| compound | case | method | remark | result |
|---|---|---|---|---|
| InGaZnO4 in a low-density amorphous state at 5.24 g/cm³ | O atom (of a hydroxyl; neighbours Zn at 2.03 Å (which has 5 O), In at 2.14 Å (3 O); H at 0.977 Å; 0.98 Å from the defect) at interstitial H (charge -1; as a hydroxyl; nearest metals Zn at 2.5 Å, Ga at 2.5 Å, In at 2.6 Å, In at 2.7 Å and Zn at 3.0 Å) | DFT (r2SCAN) | such values missed their lab check; a learned potential made the glass; metals trap two of the electrons, and in HSE06 such forms are almost never as stable as charge +1; includes a lasting rearrangement of the glass | ¹⁷O quadrupole coupling C_Q (eQV_zz/h) -6.08 MHz; electric field gradient asymmetry parameter 0.26 |
| dissociative electron capture by gaseous IrHCl to give IrH + Cl⁻ | - | B2GP-PLYP-D3(BJ)//ωB97X-D3(BJ) | not checked against measurements | 0 K thermochemical threshold energy -0.18 eV |
| F substituting for O in a stack of amorphous ZrO2 sandwiched between TiN(001) electrodes | 2.0 Å from the outermost electrode layer at interface 1, site with 1 Ti + 3 Zr nearest neighbours, areal density 8.6×10¹³ cm⁻² | DFT (r2SCAN) | one site in one model; includes another atom's leaving its site | number of electrons donated to the metal gate by the defect, Bader partitioning 0.86; closest-neighbor bond length of the F atom, to Ti 2.12 Å; Bader partial charge of F -0.82 e |
| gaseous RhI2 | name: rhodium diiodide | ωB97M-V without VV10//ωB97X-D3(BJ) | a ground state's spin is unsure | permanent dipole moment 0.00 D |
| a-SiO2 with a surface OH coverage of 4.1 per nm² | reaction O-H* + Mo(NMe2)4 → O-Mo(NMe2)3* + HNMe2 (Mo(NMe2)4 = tetrakis(dimethylamido)molybdenum) at a full inhibitor layer of acetic acid (bound by AcOH + OH* → C2H3O2* + H2O; 3.4 per nm²), less one molecule per cell,, supercell area of 1.45 nm² | HSE06-D3(BJ)//r2SCAN+rVV10 | not checked against measurements; one patch of a glass that a learned potential made; the slab has a lower form | final-state energy with products adsorbed, relative to reactants at infinite separation -1.01 eV; energy of the separated products relative to the separated reactants -0.37 eV |
| bixbyite Y2O3 | N-on-O substitution adjacent to a Ge-on-Y substitution, charge 0, C1 symmetry, local vibrational mode: the only one found about its light atoms, mainly a stretch of Ge-N | DFT (r2SCAN) | its lab check passed, but had no case like this; the defect has a further local mode, which wasn't calculated | ν_harm(¹⁵N) − ν_harm(¹⁴N) for isotopic substitution of the defect N -19.0 cm-1 |
| hydroxylated α-Al2O3(0001), with 15.3 bridging OH per nm² | band of the O-H stretch of hydrogen-bonded OH bonded to two Al (2 modes per cell) at the reacting site before the step O-H* + HfI4 → O-HfI3* + HI, 1.4 nm² cell | r2SCAN+rVV10 | not checked against measurements | IR intensity per cell from the dynamic dipole normal to the surface 0.6 km/mol |
| a-Si3N4 (4.3 F nm⁻², 4.3 NH nm⁻²) | etch step (*N)2SiF2 + HF(g) + HF(g) → (*N)SiF3 + *NH + HF(g) (HF breaking the Si-N back bond, with a second HF as the proton's relay; once the site has reacted with 1 HF), cleavage of the 1.72 Å bond of the Si initially coordinated by F at 1.58 and 1.58 Å and N at 1.72 and 1.74 Å, cell area 1.16 nm² | HSE06-D3(BJ)//r2SCAN+rVV10 | its edge-sharing tetrahedra may be unusually reactive; one patch of a glass that a learned potential made; one site of one small amorphous model; the surface is metastable, as it has a lower form | computed E_g (thin slab with surface states, after the step, any gaseous product desorbed) 5.07 eV; highest occupied energy level of the slab relative to vacuum after the reaction step and removal of any gaseous product -6.74 eV; vacuum-referenced energy of the slab's lowest unoccupied state after reaction and desorption of any volatile product -1.66 eV |
| Si(111) with one H on each top Si atom | etch step (*Si)GeH2(OH) + HF(g) → *SiH + GeH2F(OH)(g) (HF breaking the last Ge-Si back bond), cell area 1.15 nm² | transition-state theory on RPBE//r2SCAN+rVV10 | r2SCAN+rVV10 missed its lab check on barriers | common logarithm of the reaction frequency per free site in s⁻¹ at 25 °C, gas supplied at 1 Torr -24.0; common logarithm of the reaction frequency per free site in s⁻¹ at 250 °C, gas supplied at 1 Torr -12.6; common logarithm of the reaction frequency per free site in s⁻¹ at 600 °C, gas supplied at 1 Torr -6.4; log10 of the unimolecular rate constant in s⁻¹ at 25 °C, adsorbed state to transition state -18.1; log10 of the unimolecular rate constant in s⁻¹ at 250 °C, adsorbed state to transition state -5.0 |
| m-HfO2(-111) with surface hydroxyls present as bridging OH (2.3 nm⁻²) and terminal OH (2.3 nm⁻²) | reaction O-H* + HfCl4 → O-HfCl3* + HCl, at a gas pressure of 10 Pa, in a 1.31 nm² simulation cell | transition-state theory on ωB97M-V//r2SCAN+rVV10 | not checked against measurements; with estimated vibrations | E_a,des of the gaseous product at 250 °C (Arrhenius) 0.59 eV; log10(k_des/s⁻¹) of the gaseous product at 250 °C 10.7 |
| Zn-Ti co-doped wurtzite GaN with 16.7% Zn and 16.7% Ti on the cation sites | (0001) film, equibiaxial strain -2%, one SQS realization, cell contents Ga32Zn8Ti8N48 | DFT (r2SCAN) | not checked against measurements | longitudinal wave velocity along the c axis at constant electric displacement 7.91 km s⁻¹ |
| non-crystalline In-Ga oxide of metal composition In:Ga = 1:2 | In atom (neighbours O at 2.13, 2.13, 2.20, 2.23 and 2.34 Å; H at 1.84 Å; nearest metal Ga at 3.03 Å; 1.84 Å from the defect) at interstitial H (charge -1; as H on metal; nearest metals In at 1.8 Å, Ga at 2.1 Å, Ga at 3.1 Å, Ga at 3.4 Å and Ga at 3.7 Å) | r2SCAN ΔSCF | not checked against measurements; a learned potential made the glass; usually not the lowest form at this charge; without the cell's charged background, about 0.2 eV higher per unit of positive charge | ΔE_B(In 3d) with respect to the pristine-film In average -0.69 eV |
| clean TiN(100) | reaction InCp → C5H4In* + H* (by C-H scission, with the H going to the surface's N; InCp = (cyclopentadienyl)indium), at a gas pressure of 10 Pa, in a 1.16 nm² simulation cell | transition-state theory on r2SCAN+rVV10 | this method missed its lab check on sticking probabilities; its electronic state is in doubt; the product can fall back, so it assumes a further step that takes 1 s; with estimated vibrations | log10 of the net rate per site in s⁻¹ at 150 °C, for this reaction in the absence of competing ones -15.0; log10 of the net rate per site in s⁻¹ at 250 °C, for this reaction in the absence of competing ones -14.5; log10 of the net rate per site in s⁻¹ at 350 °C, for this reaction in the absence of competing ones -14.1; log10 of the net rate per site in s⁻¹ at 450 °C, for this reaction in the absence of competing ones -13.8 |
| gas-phase dissociative electron attachment e⁻ + IrH(chd) → IrH⁻ + chd | chd: 1,3-cyclohexadiene | B2GP-PLYP-D3(BJ)//ωB97X-D3(BJ) | not checked against measurements; spin-contaminated | 0 K thermochemical threshold energy 2.18 eV |
| rutile TiO2 with 1 Sc for Ti and 1 Cl for O in 8 formula units | lowest arrangement found, stress-free, space group Cm | HSE06 on r2SCAN+rVV10 geometries | not checked against measurements | computed band-gap energy 3.55 eV |
| the reaction Ru(PhEt)(chd)* + O* → Ru(cyclo[C(CHCH3)CHCHCHCHCH])(chd)* + OH* on Ru(0001) precovered with 7.5 O per nm² | 1.59 nm² cell, PhEt: ethylbenzene, chd: 1,3-cyclohexadiene | optB88-vdW//rev-vdW-DF2 | the same calculation in rev-vdW-DF2 missed its lab check on clean surfaces' barriers; the clean surface's cell may differ in width | transition-state destabilisation relative to the clean surface, both energies referenced to the gas (positive = less stable) 0.92 eV |